zircon-type ZrSiO4, vacancy–P defect pair (Vac_Si–P_Si), charge 0, spin 1/2, about Cs symmetry, nucleus: P with 4 O at 1.53 to 1.55 Å, part of the defect, 3.4 Å from the atom with the most spin; HSE; Voronoi spin population of the atom: 0.000 electrons
3C-SiC, Mn-on-Si substitution, 3C polytype, charge 0, spin 3/2, about Cs symmetry, nucleus: Si with 4 C at 1.88 to 1.89 Å, 3.09 Å from the atom with the most spin, mean of 2 alike, the lower in isotropic coupling's size of 2 such; DD-PBE0 on HSE06 geometries; Voronoi spin population of the atom: 0.010 electrons
monoclinic HfO2 in P21/c, Ca on Hf's site next to N on O's site, charge +1, spin 1, on the O site with 3 Hf at a mean 2.08 Å, about C1 symmetry, nucleus: Hf with 7 O at 2.03 to 2.36 Å, 3.13 Å from the atom with the most spin; HSE; Voronoi spin population of the atom: 0.014 electrons; Ns↑ − Ns↓ in the atom's PAW sphere: 0.001 electrons; PAW-sphere p spin population of the atom: 0.002 electrons; integrated d spin density inside the atomic PAW sphere: 0.009 electrons
Ge, Si–S defect pair (Si_Ge–S_Ge), at the measured lattice, charge +1, spin 1/2, about Cs symmetry, nucleus: Ge with 4 Ge at 2.44 to 2.45 Å, 6.09 Å from the atom with the most spin; HSE; Voronoi spin population of the atom: 0.024 electrons; Ns↑ − Ns↓ in the atom's PAW sphere: 0.003 electrons; PAW-sphere p spin population of the atom: 0.011 electrons
HfZrO4 in Pc, No. 7, C–Al defect pair (C_O–Al_Zr), polar orthorhombic phase, Hf and Zr in alternate (001) planes, charge 0, spin 1/2, on the O site with 1 Hf and 2 Zr at a mean 2.11 Å, about C1 symmetry, nucleus: O with 1 Zr at 2.03 Å and 2 Hf at 2.04 to 2.12 Å, 3.07 Å from the atom with the most spin; r²SCAN on HSE06 geometries; Voronoi spin population of the atom: 0.016 electrons
cubic Y2O3 in Ia-3, No. 206, N–Ge defect pair (N_O–Ge_Y), charge +1, spin 1/2, on the Y site with 6 O at a mean 2.28 Å, about C1 symmetry, nucleus: Y with 5 O at 2.18 to 2.34 Å and 1 N at 2.61 Å, 2.61 Å from the atom with the most spin; HSE; Voronoi spin population of the atom: 0.012 electrons; PAW-sphere p spin population of the atom: 0.010 electrons; integrated d spin density inside the atomic PAW sphere: 0.006 electrons; atomic f spin population ρf (PAW sphere): 0.004 electrons
zircon-type HfSiO4, Si–Si defect pair (Si_Hf–Si_Hf), charge +2, spin 1, about C1 symmetry, nucleus: Si with 4 O at 1.60 to 1.70 Å, 1.7 Å from the atom with the most spin; DD-PBE0 on HSE06 geometries; Voronoi spin population of the atom: -0.004 electrons
zinc-blende SiGe in F-43m, Hg on Si's site, an ordered alloy, charge -1, spin 1/2, about Cs symmetry, nucleus: Ge with 3 Si at 2.37 to 2.38 Å and 1 Hg at 2.63 Å, with the most spin; DD-PBE0 on HSE06 geometries (remark: sensitive to the k-mesh); Voronoi spin population of the atom: 0.241 electrons
quartz (SiO2) in P3_221, No. 154, Hg-on-Si substitution, charge -1, spin 1/2, about C2 symmetry, nucleus: Si with 4 O at 1.58 to 1.64 Å, 3.38 Å from the atom with the most spin, mean of 2 alike; r²SCAN on HSE06 geometries; Voronoi spin population of the atom: 0.002 electrons
AlN, H–Zr defect pair (H_i–Zr_Al), charge +1, spin 1/2, about Cs symmetry, nucleus: Al with 4 N at 1.88 to 1.90 Å, 3.63 Å from the atom with the most spin; DD-PBE0 on HSE06 geometries (remark: this charge is never the stable one); Voronoi spin population of the atom: 0.004 electrons
rutile TiO2 in P4_2/mnm, No. 136, Co-on-Ti substitution, charge -1, spin 2, about D2h symmetry, nucleus: Co with 6 O at 1.97 to 2.01 Å, part of the defect and with the most spin; DD-PBE0 on HSE06 geometries (remark: the ground state is unsure); Voronoi spin population of the atom: 3.098 electrons
monoclinic ZrO2 in P2_1/c, No. 14, Ti–Ga defect pair (Ti_Zr–Ga_Zr), charge 0, spin 1/2, about C1 symmetry, nucleus: Ti with 7 O at 1.85 to 2.48 Å, part of the defect, 1.96 Å from the atom with the most spin; DD-PBE0 on HSE06 geometries (remark: a lower, rearranged state exists); Voronoi spin population of the atom: -0.035 electrons
zinc-blende GaAs in F-43m, Si on Ga's site next to a vacancy of As, charge +1, spin 1/2, about Cs symmetry, nucleus: Ga with 3 As at 2.49 to 2.59 Å, 3.73 Å from the atom with the most spin, mean of 2 alike; r²SCAN on HSE06 geometries (remark: this charge is never the stable one); Voronoi spin population of the atom: 0.044 electrons
BN in F-43m, Cu on B's site, charge +1, spin 3/2, about Td symmetry, nucleus: B with 4 N at 1.54 to 1.57 Å, 2.61 Å from the atom with the most spin, mean of 12 alike; r²SCAN on HSE06 geometries; Voronoi spin population of the atom: -0.001 electrons
rutile SnO2 in P4_2/mnm, No. 136, Zn–Ta defect pair (Zn_Sn–Ta_Sn), charge 0, spin 1/2, about Cs symmetry, nucleus: Sn with 6 O at 2.05 to 2.08 Å, 4.8 Å from the atom with the most spin, mean of 2 alike; r²SCAN on HSE06 geometries; Voronoi spin population of the atom: 0.000 electrons
sinoite (Si2N2O), Cr-on-Si substitution, charge -2, spin 2, about C1 symmetry, nucleus: Cr with 1 O at 1.90 Å and 3 N at 1.97 to 2.10 Å, part of the defect and with the most spin; HSE; Voronoi spin population of the atom: 3.615 electrons; Ns↑ − Ns↓ in the atom's PAW sphere: 0.035 electrons; PAW-sphere p spin population of the atom: 0.052 electrons; integrated d spin density inside the atomic PAW sphere: 3.452 electrons
Si, Te–Sn defect pair (Te_Si–Sn_Si), charge +1, spin 1/2, about C3v symmetry, nucleus: Te with 3 Si at 2.62 to 2.63 Å and 1 Sn at 2.83 Å, part of the defect, 2.62 Å from the atom with the most spin; PBEsol on HSE06 geometries (remark: probably depends on the cell's size); Voronoi spin population of the atom: 0.024 electrons
wurtzite GaN in P63mc, Mn on Ga's site next to interstitial Be, charge +1, spin 5/2, about Cs symmetry, nucleus: Mn with 4 N at 1.97 to 2.18 Å and 1 Be at 2.28 Å, part of the defect and with the most spin; DD-PBE0 on HSE06 geometries; Voronoi spin population of the atom: 4.474 electrons
β-Si3N4 in P63/m, C on Si's site next to Ti on Si's site, charge -1, spin 1/2, about Cs symmetry, nucleus: Si with 4 N at 1.73 to 1.74 Å, 4.74 Å from the atom with the most spin; PBEsol on HSE06 geometries; Voronoi spin population of the atom: 0.003 electrons
hexagonal La2O3 in P-3m1, No. 164, vacancy–Si defect pair (Vac_La–Si_La), charge -1, spin 1/2, about C1 symmetry, nucleus: La with 7 O at 2.36 to 2.88 Å, 4.56 Å from the atom with the most spin; HSE (remark: this charge is never the stable one); Voronoi spin population of the atom: 0.004 electrons; Ns↑ − Ns↓ in the atom's PAW sphere: 0.001 electrons; PAW-sphere p spin population of the atom: 0.002 electrons; integrated d spin density inside the atomic PAW sphere: 0.001 electrons
zinc-blende GaP in F-43m, Hg on Ga's site, charge 0, spin 1/2, about Cs symmetry, nucleus: P with 4 Ga at 2.36 Å, 7.84 Å from the atom with the most spin, mean of 2 alike; HSE (remark: probably depends on the cell's size; sensitive to the k-mesh); Voronoi spin population of the atom: 0.022 electrons; Ns↑ − Ns↓ in the atom's PAW sphere: 0.001 electrons; PAW-sphere p spin population of the atom: 0.014 electrons
InP, Fe-on-In substitution, charge -1, spin 2, about D2d symmetry, nucleus: In with 4 P at 2.54 to 2.57 Å, 4.13 Å from the atom with the most spin, mean of 8 alike; PBEsol on HSE06 geometries (remark: a mean over unlike nuclei or directions; another electronic state than HSE06's); Voronoi spin population of the atom: 0.015 electrons